β-Ga2O3 (C2/m) with Se on 4.17% of the Ga sites (1.6×10²¹ cm⁻³), periodic array of neutral dopants, site beside 4 O, at the undoped r2SCAN lattice, site symmetry m, no spin-orbit coupling by HSE06 on r2SCAN geometries (remark: not checked against measurements; another form is close in energy, and other methods may prefer it) → calculated band centre of the minority-spin Se p impurity band in the band gap above the VBM 4.17 eV, calculated onset of the minority-spin Se p-derived gap state above the VBM 4.13 eV, calculated maximum energy of the minority-spin Se p-derived gap states above the VBM 4.20 eV, filling of the minority-spin selenium p level in the gap 0.0 %, share on Se of the minority-spin Se p level in the gap 56 %
amorphous phase of In-Ga-Zn-O with 3:2:1 cation stoichiometry, O atom (neighbours Ga at 1.86 Å (which has 4 O), In at 2.16 Å (5 O), In at 2.46 Å (6 O); 2.06 Å from the defect) at an O vacancy (charge +2; the missing O was bonded to 2 In and 1 Ga; nearest metals Ga at 2.1 Å, In at 2.4 Å, In at 2.4 Å, In at 3.5 Å and Ga at 3.7 Å) by LAK on r2SCAN geometries (remark: such values missed their lab check; a learned potential made the glass) → nuclear quadrupole coupling constant C_Q of ¹⁷O 5.49 MHz, quadrupolar asymmetry parameter ηQ 0.33
V_Si near the interface of SiO2 on polar 4H-SiC surfaces (interface model 3), 5.8 Å into 4H-SiC from interface 1 (Si face, (0001), 4H-SiC/SiO2), site bonded to 4 C by hybrid DFT (HSE06) (remark: one site in one model; the defect moves or rebonds away from this site; this method missed its lab check) → isotropic hyperfine constant a_iso for C-13 on the atom carrying the most spin, charge state 0 61.9 MHz
cubic AsGa, gallium-nitrogen pair (Ga_As–N_As), charge +1, spin 1/2, about C1 symmetry, nucleus: As with 4 Ga at 2.44 to 2.54 Å, 3.83 Å from the atom with the most spin by PBEsol on HSE06 geometries → CQ(⁷⁵As) 23.4 MHz, spin density integrated over the atom's Voronoi cell 0.053 electrons
the reaction Al(CH3)3* → Al(CH3)2* + CH3* on Mo(110) precovered with 6.2 O per nm², 1.12 nm² cell by optB88-vdW//rev-vdW-DF2 (remark: the same calculation in rev-vdW-DF2 missed its lab check on clean surfaces' barriers; an adsorbed state may be short-lived) → forward barrier Ea,fwd, referenced to the adsorbed reactant 0.05 eV
otherwise uncovered (110) surface of AlSb, reaction C2H5* + H* → C2H6(g) (recombinative desorption) at two top atoms that face each other across a trough (Al-C2H5 and Sb-H), cell cross-section 1.61 nm² parallel to the surface by r2SCAN+rVV10 → Bader charge on the reacting Al atom in the transition state 1.88 e, Bader charge on the reacting Sb atom in the transition state -1.40 e, Bader charge on the reacting H atom in the transition state 0.07 e, Bader charge on the reacting C atom in the transition state -0.65 e
AlRh (Pm-3m), tin diffusing by the vacancy mechanism, Al sublattice, paired with V_Al, rich limits at the elemental references or the onset of spontaneous vacancy formation, other compounds not considered by optB86b-vdW on r2SCAN geometries (remark: the same calculation in r2SCAN missed its lab check; diffusion in real samples may be far faster) → activation energy of diffusion with equilibrium vacancies, Rh-rich 1.69 eV, activation energy of diffusion with equilibrium vacancies, Al-rich 3.42 eV
α-cristobalite SiO2(101) with 4.9 single silanols per nm², etch step (*O)3SiF + HF(g) + H2O(g) → (*O)2SiF2 + *OH + H2O(g) (HF breaking the Si-O back bond, with H2O as the proton's relay; biaxially strained by -2%), 1.57 nm² cell by rev-vdW-DF2//r2SCAN+rVV10 (remark: not checked against measurements; a better way to the gas may need less) → energy required to desorb the volatile reaction product 0.66 eV
4H-CSi (P63mc), silicon-vacancy pair (Si_C–v_C), 4H polytype, charge +1, C1 symmetry, local vibrational mode: the highest of 2, in a phonon gap by PBEsol at r2SCAN's lattice (remark: its lab check passed, but had no case like this) → vibrational frequency in the harmonic approximation 639 1/cm
a single Ti adatom at a B step (with a triangular microfacet) of Ag(111) by transition-state theory on RPBE with r2SCAN+rVV10's prefactor (remark: the same calculation in r2SCAN+rVV10 missed its lab check on barriers; the adatom is metastable, as it's lower once it enters or rearranges the surface) → edge-diffusion jump rate per path along the base of the step at 25 °C 2.8e+08 s⁻¹, edge-diffusion jump rate per path along the base of the step at 100 °C 1.7e+09 s⁻¹, edge-diffusion jump rate per path along the base of the step at 250 °C 1.4e+10 s⁻¹, edge-diffusion jump rate per path along the base of the step at 400 °C 4.3e+10 s⁻¹
reaction Ir(MeCp)(chd)* → Ir(cyclo[CH2CHCHCHCHCH])(MeCp)* + H* on Ir(211) precovered with 7.7 O per nm², 1.82 nm² cell, chd: 1,3-cyclohexadiene by optB88-vdW//rev-vdW-DF2 (remark: the same calculation in rev-vdW-DF2 missed its lab check on clean surfaces' barriers; an adsorbate's ring lies on the surface, and has nearly left its metal; an adsorbed state may be short-lived; the barrier may be far too high, as the path may not begin at the reactant's lowest pose) → forward barrier Ea,fwd, referenced to the adsorbed reactant 1.35 eV
ligand redistribution Nb(CH3)3F2(g) + Al(CH3)3(g) → Nb(CH3)4F(g) + Al(CH3)2F(g) by CCSD(T)//ωB97X-D3(BJ) (remark: not checked against measurements) → ΔHr(T = 298 K) 23.4 kJ/mol
O vacancy with added F near the Al2O3/GaN(0001) interface, a-Al2O3/GaN(0001) Ga-face, interface 1, 2.7 Å into the a-Al2O3 by hybrid DFT (HSE06) (remark: one site in one model; includes a wider rearrangement of the stack; a lower structure may be missing; not checked against measurements) → binding energy relative to an isolated F atom (positive if bound) with the Fermi level at the valence band maximum of GaN 2.35 eV, energy released on binding a free F atom with the Fermi level in the middle of the GaN band gap 3.95 eV, binding energy relative to an isolated F atom with the Fermi level at the conduction band minimum of GaN (positive = bound) 5.56 eV
amorphous In-Ga-Zn oxide (In:Ga:Zn = 3:1:1), In atom (bonded to 7 O; 3.98 Å from the defect) at an O vacancy holding one H (charge -1; as H on metal; the missing O was bonded to 2 In and 2 Zn; nearest metals Zn at 1.9 Å, In at 2.2 Å, In at 2.3 Å, Zn at 2.3 Å and Zn at 3.0 Å) by DFT (r2SCAN) (remark: such values missed their lab check, which had only other elements; a learned potential made the glass; it may ionize in a larger cell; metals trap two of the electrons, and in HSE06 such forms are almost never as stable as charge +1; the sign means little, as η is near 1) → quadrupole coupling constant C_Q of ¹¹⁵In -144 MHz, quadrupolar asymmetry parameter ηQ 0.98
Si_Mg-doped MgZnO2 (Pmc21) at 6.25% site fraction, 1.3×10²¹ Si/cm³, long-range-ordered alloy, regularly spaced neutral dopants, constrained to the pristine r2SCAN cell, no SO coupling by HSE06 on r2SCAN geometries (remark: not checked against measurements) → Fermi level referenced to the CBM in the charged, jellium-compensated undoped cell with as many conduction electrons 1.690 eV
wurtzite OZn, nitrogen-lithium pair (N_O–Li_i), charge +1, spin 1/2, about Cs symmetry, nucleus: O with 4 Zn at 1.94 to 2.01 Å, 3.24 Å from the atom with the most spin, mean of 2 alike by hybrid DFT (HSE06) → ¹⁷O A-tensor eigenvalue of smallest magnitude 0.38 MHz, ¹⁷O principal hyperfine coupling constant (middle by magnitude) 0.44 MHz, ¹⁷O principal hyperfine coupling constant (largest in magnitude) -16.9 MHz, A_iso^core(¹⁷O) 4.83 MHz
bare monoclinic HfO2(-111), one impact of a neutral 50 eV Ar atom, incident at 75° from the normal, on a line that passes 1.67 Å from Hf 0.9 Å below the top and 1.94 Å from O 0.4 Å below the top, slab at 0 K, depths below the host's highest atom, negative above it by r2SCAN molecular dynamics (remark: one trajectory, not a mean) → increase in potential energy at t = 0.8 fs -0.02 eV, increase in potential energy at t = 5 fs -0.04 eV, increase in potential energy at t = 9.2 fs -0.04 eV, increase in potential energy at t = 13.4 fs -0.02 eV, increase in potential energy at t = 17.6 fs 0.03 eV, increase in potential energy at t = 21.7 fs 0.07 eV
gaseous InMe(OMe)2, name: dimethoxo(methyl)indium by binary-encounter-Bethe (BEB) theory on Hartree-Fock orbitals with an ωB97M-V threshold (remark: this method missed its lab check) → σ_max (total electron-impact ionization) 15.5 Å²
amorphous phase of In-Ga-Zn-O with 5:1:6 cation stoichiometry, O atom (bonded to 2 In and 2 Zn; 2.83 Å from the defect) at an O vacancy holding one H (charge +1; as H on metal; the missing O was bonded to 4 Zn; nearest metals Zn at 1.9 Å, Zn at 1.9 Å, Zn at 1.9 Å, Zn at 2.2 Å and Ga at 3.4 Å) by LAK on r2SCAN geometries (remark: such values missed their lab check; a learned potential made the glass; the sign means little, as η is near 1) → nuclear quadrupole coupling constant C_Q of ¹⁷O 4.06 MHz
O_i near the SiO2/Si0.75Ge0.25(110) interface, Si0.75Ge0.25 coherently strained to Si, 3.3 Å into the amorphous SiO2 from interface 1, bonded to 2 Si at charge 0, bonded to 2 Si at charge -2, Fermi level at the VBM of Si0.75Ge0.25, against O2 molecules by DFT (r2SCAN) (remark: one site in one model; not checked against measurements) → ΔHf (q = 0) -2.49 eV
free-standing α-Al2O3(0001) thin film (corundum, R-3c, 7 cation layers), orientation referred to a 4.8 × 4.8 × 13.0 Å cell, 2×2 in-plane repeat, clean slab, 1 Sc replacing Al per 78 Å² lateral cell, dopants in the central slab layers by r2SCAN+rVV10 (remark: not checked against measurements) → solution energy (taking up bixbyite Sc2O3 and giving off corundum) 1.052 eV per Sc, absolute difference in vacuum-level step between the doped and undoped films 0.16 eV
ligand exchange [RuO(OH)4] + C2H2O4 → [RuO2(C2O4)(H2O)] + 2 H2O in water, ligand, in any protonation state: oxalate by ωB97M-V/SMD//B3LYP-D4 with no outer waters (remark: not checked against measurements, and ωB97M-V/SMD's mean absolute error on binding constants is 9.3 log units) → common logarithm of the reaction equilibrium constant at 25 °C -1.2, standard free energy of reaction (ΔG°_r, 25 °C) 6.8 kJ/mol
CO on the hydrogen-terminated diamond (111) surface (one H per top-layer C atom), molecular adsorbate, areal density 1.14 nm⁻² by ωB97M-V//r2SCAN+rVV10 (remark: not checked against measurements) → adsorption energy (negative if bound) -0.11 eV
Si0.5Ge0.5(100)-(2×1), with one F on each dimer atom, etch step (*Ge)(*Si)(*SiF)GeF + F2(g) → (*Ge)(*SiF)GeF2 + *SiF (F2 breaking the Ge-Si back bond), at the Ge that starts bonded to F at 1.75, Si at 2.40, Si at 2.47 and Ge at 2.44 Å, whose 2.40 Å bond breaks, 1.22 nm² cell by rev-vdW-DF2//r2SCAN+rVV10 (remark: not checked against measurements; one random arrangement of the alloy) → reaction energy from separated reactants to product -6.11 eV
HCO_ad on the rhodium (111) facet already bearing Cp ligands at a surface density of 1.3 nm⁻², 1.57 nm² of surface per periodic cell by RPBE//rev-vdW-DF2 (remark: the same calculation in rev-vdW-DF2 missed its lab check on clean surfaces) → reaction energy to form it from the gases CH4, H2O and H2 1.93 eV
near-interface N_O in an a-Al2O3/a-InGaZn4O7 stack, z = 1.0 Å into a-InGaZn4O7 (z = 0 at interface 1), bonding neighbors: 1 Al, 2 Ga, 1 Zn by hybrid DFT (HSE06) (remark: one site in one model; includes a wider rearrangement of the stack; this method missed its lab check; includes rebonding) → ΔQ (+2/-1) 21.5 amu^½ Å
Co(iPr-dad)2 adsorbed on Si-terminated CoSi2(111) precovered with 2.0 N(CH3)2 per nm², 1.49 nm² cell, iPr-dad: 1,4-diisopropyl-1,4-diazabutadiene by optB88-vdW//rev-vdW-DF2 (remark: the same calculation in rev-vdW-DF2 missed its lab check on clean surfaces) → adsorption energy E_ads (negative = bound) -1.50 eV, shift in adsorption energy vs. the clean surface (positive if weaker) 0.21 eV
amorphous phase of In-Ga-Zn-O with 1:4:1 cation stoichiometry, Ga atom (bonded to 5 O; 2.40 Å from the defect) at interstitial H (charge +1; as a hydroxyl; nearest metals Ga at 2.4 Å, Ga at 2.4 Å, Ga at 2.7 Å, In at 3.1 Å and Ga at 3.1 Å) by LAK on r2SCAN geometries (remark: such values missed their lab check; a learned potential made the glass) → ⁷¹Ga NMR quadrupolar coupling parameter C_Q 13.1 MHz
cubic Y2O3 (Ia-3), Al on Y's site next to Hf on Y's site, charge +1, C1 symmetry, atom: the defect's Al, with 4 O as neighbours by DFT (r2SCAN) (remark: the structure may be metastable in r2SCAN) → on-site IFC along the stiffest principal axis (rest of the lattice fixed) 23.1 eV/Å², on-site force constant along the intermediate principal axis (all other atoms fixed) 19.9 eV/Å², lowest eigenvalue of the single-atom Hessian (all other atoms frozen) 13.2 eV/Å²
a-Nb2O5, reaction Nb-O + NH3 → Nb-NH2 + H-O of one molecule with one Nb-O bond, for one representative 2.05 Å Nb–O bond, attacked Nb coordinated by 7 O, leaving O by 2 Nb, Nb–O–Nb angle 110° by r2SCAN on r2SCAN+rVV10 geometries (remark: the same calculation in r2SCAN+rVV10 missed its lab check on reaction energies; a learned potential made the glass; other bonds change too; the search is unsure in glasses with a metal; the attacked bond doesn't fully break) → ΔE_rxn (vs. free molecule + empty glass, negative = favourable) 0.52 eV
CoCp(CO)2 adsorbed on bare Pd(111), coverage 0.95 per nm², intact by rev-vdW-DF2 → shortest interfacial C-Pd bond, adsorbate C to substrate Pd 2.00 Å
elementary step cyclo[C(C(CH)(CH3))CHCHC(CH3)(O)CHCH]* + O* -> cyclo[C(C(CH)(CH3))CCHC(CH3)(O)CHCH]* + OH* on the Ru(10-11) surface by rev-vdW-DF2 (remark: not checked against measurements) → energy change of the surface reaction, each species adsorbed on its own 0.21 eV